{"formula": "diffusion of the pair of substitutional Si and a vacancy on Ta sites along the Σ7 (21-30) twin boundary in WC-type TaN", "xc": "DFT-PBEsol", "remark": "not checked against measurements", "migration barrier Em, [0001] direction [eV]": 3.55, "migration barrier Em, [45̄10] direction [eV]": 5.75}
{"formula": "N₃Ta₄", "sg": "I4/mmm", "case": "antimony hopping between interstitial positions, vacancy-ordered rock-salt structure", "xc": "RPBE on r²SCAN geometries", "remark": "not checked against measurements; a lower path may be missing", "migration barrier within the (001) plane [eV]": 3.79, "Em (3D), upper bound [eV]": 4.56, "solution energy at the highest saddle point, relative to bulk Sb [eV]": 11.55}
{"formula": "TiSi2", "sg": "Cmcm", "case": "Au migration by the interstitial mechanism, axes a < c < b", "xc": "DFT (r2SCAN)", "remark": "not checked against measurements", "activation energy for migration in the [100] direction [eV]": 1.46, "migration barrier within the (010) plane [eV]": 1.47, "Em (3D), upper bound [eV]": 2.88, "solution energy at the highest saddle point, relative to bulk Au [eV]": 5.43}
{"formula": "3C-silicon carbide", "sg": "F4̄3m", "case": "diffusion of the S_{Si}-V_{Si} complex, path: the lowest for long-range travel, charge 0", "xc": "DFT (r2SCAN)", "remark": "not checked against measurements", "barrier height for migration [eV]": 4.61, "migration volume ΔVm = ∂Em/∂P [Å3]": 1.3, "minimum ∂Em/∂ε_biax over orientations, (001) plane, tensile strain positive [meV/%]": -138, "rate of change of the diffusion barrier with equibiaxial tensile strain in the (001) plane, highest value over orientations [meV/%]": 203, "min. dE_m/dε over orientations (uniaxial stress ∥ [110], tensile ε > 0) [meV/%]": -86, "highest change in migration barrier per unit tensile strain over all orientations, uniaxial stress along [110] [meV/%]": 163}
{"formula": "Nb", "sg": "Im-3m", "case": "Ag migration by the interstitial mechanism", "xc": "RPBE on r²SCAN geometries", "remark": "not checked against measurements; activation energies built on it missed their lab check", "migration energy for three-dimensional diffusion [eV]": 0.17}
{"formula": "rhodium silicide (RhSi)", "sg": "Pnma", "case": "vacancy-assisted palladium migration, Si sublattice, paired with V_Si, lattice parameters b < a < c", "xc": "DFT (r2SCAN)", "remark": "not checked against measurements; activation energies built on it missed their lab check", "activation energy for migration in the [010] direction [eV]": 0.65, "Em (3D), upper bound [eV]": 1.88, "E_saddle,max (solute hops) − E_min (solute–vacancy pair) [eV]": 0.07}
{"formula": "diffusion of the interstitial C along the Σ7 (321)[-111] symmetric tilt grain boundary in CsCl-type RuAl", "xc": "DFT-PBEsol", "remark": "not checked against measurements", "migration barrier Em, [1̄11] direction [eV]": 1.66, "migration barrier Em, [14̄5] direction [eV]": 2.27, "migration barrier along the easiest direction, referenced to bulk [eV]": -0.07, "migration barrier in the easiest direction minus the bulk's, plus the segregation energy [eV]": -1.29}
{"formula": "tungsten carbide (WC)", "sg": "P6̄m2", "case": "vacancy-assisted bismuth migration, on the C sublattice, in a pair with one C vacancy", "xc": "PBEsol on r²SCAN geometries", "remark": "not checked against measurements; activation energies built on it missed their lab check", "migration barrier within the (001) plane [eV]": 4.12, "Em (3D), upper bound [eV]": 5.50, "E_saddle,max (solute hops) − E_min (solute–vacancy pair) [eV]": 4.12}
{"formula": "iridium dioxide (IrO₂)", "sg": "P4₂/mnm", "case": "vacancy-assisted potassium migration, on the Ir sublattice, in a pair with one Ir vacancy", "xc": "RPBE on r²SCAN geometries", "remark": "not checked against measurements; a structure wasn't relaxed in its final electronic state; an upper bound; activation energies built on it missed their lab check", "migration energy for three-dimensional diffusion [eV]": 4.07, "E_saddle,max (solute hops) − E_min (solute–vacancy pair) [eV]": 1.75}
{"formula": "ZrN", "sg": "Fm-3m", "case": "Ir migration by the interstitial mechanism", "xc": "DFT (r2SCAN)", "remark": "not checked against measurements", "migration energy for three-dimensional diffusion [eV]": 1.20, "solution energy at the highest saddle point, relative to bulk Ir [eV]": 9.60, "energy of the true interstitial relative to the lowest-energy configuration, in which it occupies a host site [eV]": 0.83, "activation energy for migration as a true interstitial, with no stop on a host atom's site [eV]": 0.37}
{"formula": "diffusion of the pair of substitutional P and a vacancy on Ni sites along the (011) twin boundary in MnP-type NiSi", "xc": "RPBE", "remark": "not checked against measurements; a path might leave an antisite behind", "migration barrier Em, [100] direction [eV]": 2.21, "migration barrier Em, [011̄] direction [eV]": 1.87}
{"formula": "NiSi2", "sg": "Fm-3m", "case": "Ti migration by the vacancy mechanism, on Ni's site, paired with a vacancy of Ni", "xc": "RPBE on r²SCAN geometries", "remark": "not checked against measurements; an upper bound; activation energies built on it missed their lab check", "migration energy for three-dimensional diffusion [eV]": 1.81, "E_saddle,max (solute hops) − E_min (solute–vacancy pair) [eV]": 1.75}